Relaxed structures from a DFT study of interstitial H in amorphous In-Hf-Zn oxide (In:Hf:Zn = 3:1:2)

They can include metastable forms and reference structures, such as a clean host or a free molecule. Learned potentials proposed many of the starting structures, and made any amorphous part.

A periodic cell (HHf10In30O85Zn20, charge +1), relaxed in r2SCAN:
146
Lattice="12.2114 0 0 0 12.2114 0 0 0 12.2114" pbc="T T T"
O 6.385 8.643 0.021
O 3.822 10.588 0.196
O 0.555 11.781 0.179
O 3.938 1.449 0.412
O 8.841 5.18 0.368
Zn 5.047 12.051 0.569
Zn 7.552 10.132 0.662
O 7.408 2.643 0.819
In 9.26 7.639 0.766
In 1.768 1.354 0.945
O 9.441 9.809 0.921
Zn 7.993 0.729 0.992
In 0.231 7.545 1.041
O 4.109 7.567 1.03
Zn 10.746 1.946 1.097
In 6.06 6.696 1.081
O 11.284 4.751 1.24
Zn 4.944 9.35 1.18
In 1.895 10.422 1.22
O 1.613 6.082 1.32
Hf 5.386 2.658 1.369
O 2.323 3.4 1.374
O 6.223 4.707 1.703
H 10.758 5.241 1.893
O 6.018 0.775 1.999
Zn 0.742 4.351 2.061
O 0.127 1.87 2.216
In 8.37 4.15 2.239
O 7.787 7.297 2.193
O 10.875 7.905 2.252
O 6.356 9.846 2.468
O 2.221 12.028 2.501
O 8.534 11.847 2.569
In 2.969 6.934 2.693
O 1.798 8.817 2.716
O 9.736 2.601 2.753
Zn 9.751 10.227 2.834
O 4.888 2.802 3.327
O 3.74 5.154 3.258
O 5.395 7.212 3.52
O 9.851 5.353 3.617
In 6.749 11.607 3.611
In 2.84 3.392 3.736
In 0.479 0.482 3.837
Zn 9.614 0.828 3.845
Zn 5.6 5.022 3.761
Hf 7.046 8.344 3.843
O 10.956 11.404 3.803
O 0.776 4.474 4.011
In 11.101 3.528 4.211
O 7.314 4.017 4.155
In 10.607 7.36 4.192
O 9.086 8.867 4.249
Zn 3.356 12.105 4.365
O 2.201 1.574 4.516
O 5.261 0.167 4.828
In 6.25 2.158 4.781
O 2.413 7.058 4.824
Hf 1.885 9.18 4.791
O 3.677 10.075 4.776
O 7.932 0.876 4.93
O 11.168 1.573 5.079
O 12.009 8.631 5.146
Zn 4.337 6.892 5.203
O 1.195 11.088 5.151
O 6.913 9.886 5.263
In 8.561 5.229 5.362
O 7.446 7.174 5.561
Zn 11.329 10.622 5.556
O 3.16 3.865 5.855
O 5.439 5.421 5.91
In 1.584 5.304 6.029
O 10.18 3.922 6.084
O 9.928 6.95 6.174
In 5.139 10.426 6.282
O 0.583 3.473 6.628
O 5.001 8.044 6.63
Hf 8.719 8.664 6.585
In 2.227 2.129 6.68
O 9.411 10.71 6.659
O 3.38 0.337 6.774
O 6.049 2.564 6.785
In 8.199 0.177 6.882
O 1.968 8.796 6.864
Hf 11.328 2.161 7.183
Zn 4.589 4.071 7.196
In 12.126 8.236 7.291
O 0.673 0.899 7.372
O 8.119 5.136 7.425
O 0.13 6.103 7.382
Hf 6.38 6.461 7.401
O 12.062 10.418 7.423
In 1.812 11.23 7.422
O 6.377 11.687 7.639
O 9.212 1.795 7.736
In 10.436 5.21 7.736
O 2.783 6.173 7.803
In 4.974 1.09 7.906
O 3.854 10.181 7.949
Hf 3.552 8.086 8.05
O 7.547 8.062 8.129
O 10.148 8.706 8.1
In 7.533 3.256 8.296
O 3.606 2.668 8.496
O 5.855 4.721 8.625
In 10.501 10.9 8.713
O 11.208 3.387 8.808
O 5.26 7.201 9.041
In 1.312 5.98 9.315
O 11.283 0.596 9.434
O 6.689 1.625 9.37
O 0.367 7.855 9.406
O 8.703 11.771 9.444
O 10.185 5.888 9.648
O 1.797 11.069 9.628
O 5.991 9.968 9.921
Hf 6.783 11.862 9.891
O 4.621 0.245 9.974
In 10.468 7.95 10.046
O 3.121 8.563 9.997
Zn 4.805 5.405 10.132
In 3.83 10.534 10.114
In 9.646 1.607 10.221
Zn 0.266 2.944 10.207
O 8.647 3.521 10.19
Hf 6.731 8.126 10.237
Zn 0.911 9.473 10.343
Zn 0.67 0.18 10.468
In 3.811 2.154 10.56
O 11.139 9.986 10.553
O 3.013 5.771 10.774
O 0.486 4.835 10.867
O 8.597 8.105 10.936
O 1.698 1.893 10.959
O 6.355 6.164 11.232
Hf 10.524 4.85 11.354
O 5.104 3.557 11.534
In 7.179 4.195 11.496
O 10.943 2.862 11.556
Zn 3.021 7.582 11.635
O 10.967 6.945 11.896
O 6.875 11.741 11.93
Zn 2.154 4.708 12.123
O 1.427 8.806 12.138
Zn 10.627 11.091 12.078
O 9.716 0.604 12.201

A periodic cell (HHf10In30O85Zn20, charge +1), relaxed in HSE06:
146
Lattice="12.2114 0 0 0 12.2114 0 0 0 12.2114" pbc="T T T"
O 6.389 8.63 0.003
O 3.832 10.576 0.198
O 0.601 11.778 0.183
O 3.926 1.458 0.408
O 8.85 5.133 0.375
Zn 5.043 12.061 0.535
Zn 7.539 10.132 0.654
O 7.397 2.649 0.831
In 9.28 7.685 0.782
O 9.435 9.832 0.935
Zn 7.987 0.733 0.975
In 1.771 1.362 0.952
O 4.136 7.542 1.03
Zn 10.753 1.958 1.093
In 6.087 6.686 1.052
In 0.245 7.565 1.061
Zn 4.951 9.329 1.169
In 1.919 10.431 1.224
O 11.317 4.794 1.269
O 1.634 6.116 1.323
Hf 5.381 2.658 1.367
O 2.314 3.409 1.381
O 6.218 4.715 1.71
H 10.762 5.243 1.923
O 5.995 0.778 1.985
Zn 0.784 4.414 2.093
O 0.128 1.832 2.203
In 8.358 4.145 2.241
O 7.787 7.311 2.169
O 10.89 7.908 2.263
O 6.363 9.849 2.451
O 2.224 12.031 2.507
O 8.511 11.87 2.572
O 9.743 2.627 2.747
In 2.999 6.945 2.7
O 1.827 8.825 2.718
Zn 9.727 10.263 2.852
O 4.897 2.814 3.333
O 3.723 5.159 3.288
O 5.387 7.222 3.526
O 9.855 5.369 3.623
In 6.725 11.611 3.593
In 0.476 0.488 3.835
Zn 9.599 0.851 3.845
In 2.851 3.392 3.766
Zn 5.601 5.016 3.751
Hf 7.039 8.344 3.839
O 10.942 11.429 3.82
O 0.773 4.467 4.035
In 11.094 3.552 4.195
O 7.333 4.014 4.156
In 10.594 7.374 4.197
O 9.077 8.87 4.25
Zn 3.345 12.105 4.353
O 2.192 1.582 4.524
O 5.251 0.173 4.81
In 6.253 2.152 4.776
O 2.408 7.061 4.828
Hf 1.878 9.176 4.799
O 3.661 10.079 4.791
O 7.916 0.867 4.931
O 11.177 1.609 5.049
O 1.178 11.084 5.146
Zn 4.332 6.875 5.208
O 12.003 8.62 5.158
O 6.877 9.89 5.228
In 8.571 5.228 5.364
O 7.45 7.172 5.559
Zn 11.329 10.617 5.557
O 3.139 3.862 5.873
O 5.445 5.408 5.901
O 10.204 3.943 6.082
In 1.574 5.305 6.05
O 9.924 6.943 6.169
In 5.129 10.42 6.27
O 5.002 8.024 6.636
Hf 8.73 8.641 6.595
In 2.209 2.124 6.691
O 0.595 3.487 6.667
O 9.395 10.687 6.672
O 3.351 0.338 6.796
O 6.03 2.549 6.767
In 8.192 0.154 6.872
O 1.962 8.806 6.874
Hf 11.31 2.184 7.141
Zn 4.594 4.049 7.182
In 12.133 8.238 7.303
O 0.636 0.902 7.354
O 8.122 5.11 7.413
O 0.119 6.108 7.399
Hf 6.379 6.447 7.393
O 12.05 10.416 7.432
In 1.787 11.237 7.42
O 6.367 11.677 7.615
O 9.209 1.775 7.685
In 10.436 5.199 7.761
O 2.765 6.191 7.809
In 4.963 1.076 7.897
O 3.867 10.174 7.941
O 7.561 8.032 8.136
Hf 3.558 8.093 8.051
O 10.159 8.688 8.105
In 7.516 3.231 8.273
O 3.605 2.641 8.503
O 5.85 4.714 8.603
In 10.5 10.9 8.724
O 11.178 3.354 8.805
O 5.269 7.197 9.043
O 6.649 1.598 9.313
In 1.32 6.001 9.323
O 0.365 7.856 9.417
O 8.701 11.779 9.425
O 11.286 0.558 9.494
O 1.805 11.057 9.614
O 10.191 5.874 9.673
O 6.006 9.958 9.909
Hf 6.782 11.854 9.867
O 4.618 0.225 9.987
In 10.467 7.941 10.047
O 3.135 8.563 10.001
Zn 4.82 5.407 10.126
In 3.835 10.524 10.098
In 9.677 1.625 10.215
Zn 0.259 2.954 10.204
O 8.587 3.453 10.152
Hf 6.747 8.116 10.227
Zn 0.903 9.476 10.359
Zn 0.706 0.179 10.482
In 3.817 2.139 10.555
O 11.126 9.975 10.553
O 3.023 5.774 10.773
O 0.499 4.846 10.856
O 1.704 1.909 10.959
O 8.61 8.101 10.952
O 6.384 6.138 11.221
Hf 10.561 4.887 11.403
O 5.123 3.531 11.525
In 7.196 4.171 11.491
O 10.936 2.897 11.561
Zn 3.026 7.582 11.643
O 10.975 6.973 11.919
O 6.878 11.745 11.911
Zn 2.16 4.716 12.124
Zn 10.607 11.103 12.057
O 9.718 0.623 12.191
O 1.432 8.812 12.155

A periodic cell (Hf10In30O85Zn20), relaxed in r2SCAN:
145
Lattice="12.2114 0 0 0 12.2114 0 0 0 12.2114" pbc="T T T"
O 1.275 8.743 0.015
O 6.407 8.677 0.016
O 3.763 10.6 0.224
O 0.484 11.753 0.16
O 3.946 1.462 0.392
O 8.863 5.154 0.384
Zn 7.539 10.173 0.639
Zn 5.013 12.051 0.581
O 7.429 2.655 0.849
In 9.282 7.729 0.784
In 1.791 1.287 0.905
O 9.415 9.87 0.928
Zn 7.965 0.732 0.992
In 6.094 6.711 1.046
O 4.194 7.61 1.038
Zn 10.671 1.893 1.085
O 1.929 6.234 1.083
In 0.172 7.217 1.122
O 11.553 5.103 1.152
Zn 4.947 9.385 1.166
In 1.799 10.344 1.241
Hf 5.41 2.674 1.354
O 2.305 3.355 1.399
O 6.239 4.732 1.702
O 6.008 0.775 1.991
Zn 0.508 3.938 1.988
O 0.114 1.887 2.131
O 7.798 7.312 2.191
In 8.432 4.232 2.269
O 10.908 8.019 2.272
O 6.361 9.867 2.472
O 2.127 12.001 2.462
O 8.532 11.887 2.588
In 3.04 6.972 2.694
O 9.779 2.66 2.752
O 1.903 8.823 2.789
Zn 9.749 10.247 2.842
O 4.873 2.825 3.296
O 3.749 5.184 3.3
O 5.379 7.241 3.566
In 6.732 11.626 3.621
In 2.811 3.421 3.686
Zn 5.611 5.038 3.746
O 9.806 5.376 3.703
In 0.475 0.486 3.813
Hf 7.033 8.357 3.838
O 10.958 11.42 3.802
Zn 9.604 0.873 3.852
O 0.771 4.459 3.932
O 7.31 4.034 4.162
In 10.587 7.366 4.177
In 11.084 3.606 4.29
O 9.073 8.883 4.253
O 2.185 1.582 4.484
Zn 3.336 12.111 4.533
O 5.26 0.211 4.83
In 6.232 2.181 4.755
Hf 1.888 9.171 4.825
O 3.678 10.086 4.848
O 7.919 0.899 4.93
O 2.389 7.044 4.85
O 11.154 1.593 5.044
O 12.007 8.626 5.148
Zn 4.305 6.866 5.237
O 1.195 11.09 5.15
O 6.904 9.886 5.269
In 8.529 5.252 5.413
Zn 11.332 10.617 5.543
O 7.42 7.189 5.572
O 3.12 3.86 5.841
O 5.43 5.419 5.924
In 1.55 5.303 6.001
O 10.126 3.915 6.143
O 9.916 6.972 6.179
In 5.14 10.32 6.342
O 0.518 3.458 6.555
Hf 8.701 8.663 6.577
O 3.316 0.316 6.739
In 2.173 2.131 6.653
O 4.96 8.041 6.667
O 9.383 10.708 6.651
O 5.99 2.562 6.758
In 8.15 0.155 6.87
O 1.946 8.79 6.907
Hf 11.28 2.128 7.174
Zn 4.538 4.071 7.189
In 12.098 8.214 7.288
O 0.644 0.888 7.372
O 0.105 6.071 7.382
Hf 6.351 6.462 7.421
O 12.022 10.414 7.409
O 8.091 5.151 7.469
In 1.777 11.198 7.453
O 6.33 11.646 7.62
O 9.177 1.768 7.697
In 10.417 5.168 7.818
O 2.776 6.17 7.777
In 4.918 1.057 7.863
O 3.814 10.164 8.002
Hf 3.516 8.071 8.122
O 7.521 8.075 8.133
O 10.123 8.707 8.092
In 7.456 3.23 8.265
O 3.556 2.641 8.47
O 5.806 4.711 8.607
In 10.454 10.896 8.704
O 11.203 3.324 8.799
O 5.244 7.196 9.06
O 6.558 1.589 9.297
In 1.332 5.966 9.308
O 11.245 0.588 9.427
O 0.353 7.832 9.389
O 8.643 11.783 9.417
O 1.738 11.009 9.649
O 10.214 5.846 9.727
O 5.942 9.963 9.922
Hf 6.72 11.854 9.872
O 4.547 0.206 9.96
In 10.432 7.939 10.015
O 8.518 3.407 10.111
O 3.085 8.499 10.087
In 9.628 1.62 10.215
Zn 0.234 2.921 10.225
Zn 4.819 5.38 10.157
Hf 6.72 8.136 10.238
In 3.767 10.493 10.173
Zn 0.853 9.412 10.429
Zn 0.632 0.15 10.454
In 3.818 2.149 10.535
O 11.092 9.988 10.522
O 3.028 5.691 10.738
O 0.534 4.797 10.826
O 8.579 8.145 10.93
O 1.683 1.856 10.952
O 6.394 6.159 11.213
O 5.139 3.541 11.525
In 7.233 4.196 11.509
Hf 10.664 4.929 11.538
O 10.9 2.896 11.597
Zn 2.887 7.474 11.762
O 10.925 7.075 11.871
O 6.833 11.767 11.912
Zn 2.153 4.658 12.145
Zn 10.651 11.086 12.077
O 9.679 0.59 12.179

A periodic cell (Hf10In30O85Zn20), relaxed in HSE06:
145
Lattice="12.2114 0 0 0 12.2114 0 0 0 12.2114" pbc="T T T"
O 1.279 8.742 0.03
O 6.402 8.67 0.004
O 3.767 10.585 0.225
O 0.491 11.738 0.155
O 3.936 1.462 0.378
O 8.869 5.097 0.384
Zn 7.527 10.171 0.636
Zn 5.006 12.054 0.551
In 9.301 7.775 0.796
In 1.791 1.297 0.902
O 7.408 2.658 0.859
O 9.413 9.894 0.944
Zn 7.955 0.737 0.978
In 6.119 6.705 1.022
O 4.215 7.577 1.043
Zn 10.675 1.911 1.074
O 11.587 5.099 1.138
O 1.929 6.242 1.109
In 0.173 7.209 1.106
Zn 4.943 9.361 1.166
In 1.809 10.35 1.24
Hf 5.395 2.671 1.351
O 2.327 3.359 1.409
O 6.232 4.742 1.706
O 5.978 0.779 1.979
Zn 0.537 3.944 2.007
O 0.119 1.895 2.114
O 7.8 7.33 2.165
In 8.421 4.226 2.27
O 10.93 7.996 2.272
O 2.093 12.015 2.439
O 6.357 9.873 2.468
O 8.5 11.908 2.593
O 9.779 2.675 2.744
In 3.051 6.978 2.7
O 1.966 8.847 2.799
Zn 9.72 10.293 2.86
O 4.885 2.851 3.302
O 3.729 5.204 3.365
O 5.379 7.249 3.574
In 6.7 11.637 3.608
In 2.822 3.423 3.713
Zn 5.614 5.035 3.728
O 9.802 5.389 3.702
In 0.481 0.501 3.803
Hf 7.03 8.359 3.832
O 10.951 11.455 3.81
Zn 9.592 0.893 3.856
O 0.764 4.439 3.95
O 7.328 4.038 4.163
In 10.581 7.384 4.175
O 9.069 8.89 4.242
In 11.066 3.628 4.268
O 2.183 1.589 4.496
Zn 3.338 12.121 4.606
O 5.264 0.245 4.819
In 6.244 2.19 4.754
Hf 1.895 9.173 4.835
O 7.911 0.897 4.934
O 2.374 7.051 4.865
O 3.678 10.1 4.891
O 11.17 1.631 5.02
O 1.19 11.094 5.143
Zn 4.296 6.834 5.234
O 12.009 8.627 5.153
O 6.889 9.88 5.255
In 8.539 5.261 5.412
Zn 11.344 10.618 5.536
O 7.425 7.188 5.569
O 3.1 3.859 5.862
O 5.438 5.408 5.925
In 1.543 5.306 6.018
O 10.149 3.938 6.134
O 9.914 6.975 6.161
In 5.154 10.271 6.361
O 0.531 3.479 6.605
Hf 8.708 8.65 6.579
In 2.157 2.135 6.67
O 5.983 2.553 6.748
O 4.955 8.018 6.672
O 9.371 10.693 6.663
O 3.289 0.321 6.762
In 8.149 0.14 6.862
O 1.941 8.808 6.923
Hf 11.268 2.15 7.137
Zn 4.548 4.051 7.18
In 12.104 8.221 7.295
O 0.617 0.894 7.359
O 0.096 6.085 7.386
Hf 6.353 6.45 7.417
O 12.012 10.417 7.413
O 8.095 5.129 7.455
In 1.757 11.201 7.457
O 6.327 11.638 7.601
O 9.174 1.758 7.654
In 4.918 1.043 7.846
In 10.429 5.156 7.828
O 2.755 6.184 7.792
O 3.83 10.154 8.006
Hf 3.517 8.072 8.13
O 7.53 8.056 8.134
O 10.132 8.692 8.091
In 7.447 3.214 8.251
O 3.562 2.612 8.476
O 5.807 4.707 8.598
In 10.452 10.892 8.71
O 11.17 3.298 8.797
O 5.252 7.193 9.063
O 6.541 1.569 9.257
In 1.331 5.984 9.316
O 0.348 7.832 9.397
O 8.642 11.788 9.398
O 11.243 0.553 9.471
O 1.747 10.998 9.64
O 10.216 5.839 9.729
O 5.959 9.955 9.913
Hf 6.721 11.848 9.854
O 4.552 0.19 9.967
In 10.424 7.928 10.012
O 8.479 3.355 10.097
O 3.096 8.502 10.093
In 9.649 1.625 10.209
Zn 0.232 2.924 10.217
Zn 4.827 5.384 10.155
Hf 6.732 8.13 10.234
In 3.774 10.485 10.165
Zn 0.841 9.412 10.442
Zn 0.655 0.143 10.462
In 3.826 2.129 10.527
O 11.077 9.972 10.518
O 3.03 5.702 10.742
O 0.54 4.799 10.806
O 8.586 8.148 10.943
O 1.69 1.86 10.953
O 6.418 6.138 11.207
O 5.148 3.521 11.514
In 7.24 4.172 11.506
O 10.899 2.907 11.583
Hf 10.673 4.936 11.55
Zn 2.9 7.479 11.771
O 10.91 7.078 11.878
O 6.834 11.767 11.899
Zn 10.653 11.099 12.065
O 9.677 0.606 12.174
Zn 2.153 4.675 12.151

A periodic cell (HHf10In30O85Zn20, charge +1), relaxed in r2SCAN:
146
Lattice="12.2114 0 0 0 12.2114 0 0 0 12.2114" pbc="T T T"
O 6.399 8.645 0.004
O 3.861 10.622 0.213
O 0.731 11.899 0.262
O 3.92 1.49 0.407
O 8.832 5.187 0.377
Zn 5.056 12.11 0.555
Zn 7.489 10.175 0.702
O 7.343 2.697 0.778
In 9.267 7.645 0.816
O 9.356 9.796 0.928
Zn 7.976 0.8 0.971
In 1.772 1.453 0.989
Zn 10.747 1.908 1.023
In 6.082 6.695 1.019
O 4.145 7.578 1.012
In 0.276 7.75 1.224
Zn 4.954 9.351 1.156
O 1.705 6.262 1.252
In 1.974 10.51 1.26
Hf 5.345 2.719 1.355
O 2.362 3.474 1.427
O 11.357 4.65 1.443
O 6.153 4.748 1.752
O 6.009 0.83 2.002
Zn 0.896 4.674 2.087
O 0.067 1.863 2.229
In 8.32 4.223 2.228
O 7.752 7.288 2.211
O 10.846 8.108 2.346
O 6.325 9.845 2.473
O 8.49 11.822 2.513
O 9.6 2.565 2.608
O 2.257 12.085 2.59
In 3.074 7.004 2.724
O 1.778 8.85 2.724
Zn 9.745 10.193 2.851
O 4.823 2.814 3.322
O 3.682 5.181 3.351
O 9.732 5.386 3.63
O 5.291 7.283 3.568
In 6.702 11.617 3.589
In 11.094 3.61 3.732
In 0.438 0.474 3.826
Zn 9.552 0.84 3.76
In 2.795 3.391 3.8
Zn 5.558 5.005 3.781
O 10.889 11.424 3.845
Hf 6.999 8.333 3.858
O 0.774 4.524 4.045
O 7.285 3.995 4.164
In 10.553 7.336 4.213
O 9.038 8.85 4.288
Zn 3.307 12.124 4.396
O 2.105 1.591 4.605
In 6.209 2.142 4.738
O 5.205 0.158 4.842
O 2.357 7.081 4.845
Hf 1.827 9.163 4.813
O 3.603 10.076 4.829
O 7.885 0.842 4.882
O 11.121 1.731 4.867
O 11.969 8.6 5.18
O 6.88 9.886 5.249
O 1.111 11.072 5.177
Zn 4.262 6.837 5.255
In 8.533 5.22 5.378
O 7.405 7.158 5.574
Zn 11.285 10.601 5.582
O 3.084 3.868 5.894
O 5.42 5.397 5.903
O 10.243 4.068 6.032
In 1.5 5.31 6.049
O 9.9 6.96 6.215
In 5.117 10.344 6.28
Hf 8.703 8.626 6.599
O 5.933 2.532 6.732
O 0.576 3.495 6.744
O 4.966 8.019 6.65
O 9.391 10.657 6.673
In 8.139 0.098 6.827
O 3.201 0.328 6.834
In 2.126 2.132 6.762
Hf 11.076 2.396 6.843
O 1.927 8.803 6.907
Zn 4.524 4.05 7.182
O 0.357 0.878 7.341
In 12.072 8.198 7.325
O 8.101 5.107 7.444
Hf 6.338 6.443 7.406
In 1.806 11.071 7.425
O 9.125 1.797 7.529
O 0.053 6.07 7.47
O 12.021 10.383 7.465
O 6.321 11.637 7.607
O 2.73 6.189 7.795
In 4.888 1.026 7.868
In 10.333 5.193 7.901
O 3.844 10.157 7.965
O 7.525 8.024 8.144
Hf 3.534 8.062 8.099
In 7.402 3.192 8.215
O 10.108 8.66 8.171
H 12.2 0.709 8.272
O 3.539 2.631 8.481
O 5.786 4.707 8.585
O 11.072 3.175 8.772
In 10.443 10.822 8.75
O 5.244 7.192 9.059
O 6.52 1.576 9.267
In 1.297 5.987 9.344
O 0.369 7.868 9.447
O 8.684 11.847 9.372
O 11.362 0.432 9.541
O 1.778 11.058 9.626
O 10.299 5.775 9.857
O 6.005 9.963 9.911
Hf 6.753 11.87 9.868
O 4.57 0.21 9.994
O 8.469 3.361 10.024
O 3.112 8.551 10.034
In 9.745 1.683 10.086
Zn 0.222 2.981 10.146
In 10.491 7.859 10.114
In 3.816 10.508 10.143
Zn 4.809 5.372 10.156
Hf 6.75 8.116 10.227
Zn 0.865 9.497 10.392
In 3.803 2.153 10.54
Zn 0.75 0.172 10.605
O 11.079 9.936 10.608
O 3.026 5.792 10.77
O 1.681 1.974 10.942
O 0.564 4.802 10.9
O 8.609 8.049 10.96
O 6.392 6.139 11.196
In 7.242 4.184 11.422
O 10.903 2.889 11.525
O 5.085 3.593 11.496
Zn 2.946 7.571 11.688
Hf 10.754 4.907 11.765
O 6.865 11.776 11.909
Zn 10.331 11.054 11.967
O 9.676 0.621 12.124
Zn 2.215 4.686 12.107
O 11.064 7.034 12.056
O 1.44 8.912 12.179

A periodic cell (HHf10In30O85Zn20, charge +1), relaxed in HSE06:
146
Lattice="12.2114 0 0 0 12.2114 0 0 0 12.2114" pbc="T T T"
O 3.863 10.599 0.219
O 0.8 11.884 0.237
O 3.922 1.494 0.4
O 8.82 5.168 0.372
Zn 5.047 12.105 0.527
Zn 7.467 10.156 0.687
O 7.356 2.699 0.802
In 9.276 7.675 0.823
O 9.342 9.813 0.943
Zn 7.971 0.79 0.961
In 1.793 1.433 0.986
Zn 10.761 1.963 1.042
In 6.091 6.684 1.008
O 4.147 7.543 1.028
In 0.269 7.702 1.208
Zn 4.942 9.321 1.17
O 1.68 6.226 1.295
In 1.981 10.49 1.262
Hf 5.356 2.713 1.353
O 2.349 3.462 1.431
O 11.349 4.701 1.385
O 6.161 4.748 1.746
O 5.994 0.823 1.985
Zn 0.847 4.598 2.1
O 0.098 1.828 2.205
In 8.343 4.225 2.228
O 7.749 7.308 2.187
O 10.861 8.083 2.338
O 6.325 9.853 2.469
O 8.48 11.851 2.529
O 2.253 12.061 2.592
O 9.649 2.613 2.651
In 3.055 6.979 2.727
O 1.803 8.84 2.727
Zn 9.723 10.235 2.862
O 4.837 2.821 3.323
O 3.679 5.181 3.382
O 9.732 5.41 3.65
O 5.303 7.276 3.566
In 6.686 11.63 3.572
In 0.445 0.486 3.821
Zn 9.554 0.863 3.773
In 2.804 3.391 3.807
Zn 5.569 5.004 3.763
O 10.895 11.444 3.849
In 11.058 3.644 3.88
Hf 6.996 8.337 3.851
O 0.758 4.508 4.061
O 7.302 3.998 4.155
In 10.544 7.361 4.212
O 9.034 8.861 4.284
Zn 3.305 12.112 4.383
O 2.114 1.595 4.601
In 6.211 2.149 4.739
O 5.204 0.166 4.825
Hf 1.828 9.158 4.812
O 3.603 10.072 4.846
O 7.871 0.849 4.879
O 11.136 1.728 4.894
O 2.355 7.078 4.852
Zn 4.27 6.824 5.245
O 11.969 8.6 5.187
O 6.864 9.884 5.238
O 1.118 11.071 5.171
In 8.521 5.23 5.378
O 7.41 7.163 5.573
Zn 11.301 10.611 5.577
O 3.074 3.868 5.902
O 5.431 5.389 5.903
O 10.246 4.063 6.02
In 1.5 5.304 6.063
O 9.896 6.963 6.208
In 5.119 10.333 6.276
Hf 8.704 8.624 6.601
O 5.937 2.52 6.726
O 4.966 8.002 6.653
O 9.375 10.663 6.686
In 8.13 0.101 6.809
In 2.124 2.131 6.755
O 0.579 3.49 6.756
O 3.187 0.332 6.859
Hf 11.075 2.385 6.881
O 1.925 8.812 6.913
Zn 4.538 4.034 7.172
In 12.078 8.213 7.328
O 0.352 0.89 7.355
O 8.11 5.088 7.432
Hf 6.341 6.436 7.404
In 1.814 11.057 7.422
O 9.114 1.79 7.507
O 0.054 6.085 7.457
O 12.021 10.398 7.464
O 6.322 11.637 7.593
O 2.717 6.201 7.809
In 4.888 1.022 7.861
In 10.341 5.211 7.882
O 3.857 10.153 7.959
O 7.536 8.006 8.146
Hf 3.54 8.064 8.098
In 7.405 3.183 8.217
O 10.117 8.671 8.161
H 12.206 0.71 8.28
O 3.552 2.615 8.482
O 5.795 4.704 8.579
In 10.445 10.838 8.742
O 11.052 3.204 8.769
O 5.249 7.188 9.057
O 6.515 1.56 9.238
In 1.295 6.012 9.345
O 0.358 7.876 9.443
O 8.695 11.852 9.396
O 11.36 0.449 9.546
O 1.784 11.041 9.614
O 10.274 5.804 9.825
O 6.015 9.957 9.903
Hf 6.755 11.863 9.852
O 4.575 0.2 10.004
O 8.444 3.32 10.037
O 3.129 8.555 10.036
In 9.747 1.677 10.126
In 10.47 7.876 10.099
In 3.819 10.506 10.134
Zn 0.216 2.993 10.15
Zn 4.813 5.372 10.154
Hf 6.751 8.11 10.226
Zn 0.855 9.497 10.41
In 3.808 2.145 10.535
Zn 0.774 0.178 10.588
O 11.065 9.95 10.593
O 3.022 5.791 10.777
O 1.693 1.983 10.925
O 0.551 4.823 10.871
O 8.605 8.071 10.973
O 6.4 6.125 11.195
In 7.244 4.17 11.433
O 10.901 2.904 11.518
O 5.107 3.566 11.491
Hf 10.734 4.928 11.736
Zn 2.963 7.574 11.687
O 6.868 11.77 11.897
O 11.038 7.056 12.034
Zn 10.3 11.056 11.955
O 9.688 0.639 12.141
Zn 2.181 4.706 12.121
O 6.375 8.63 12.207
O 1.433 8.885 12.193
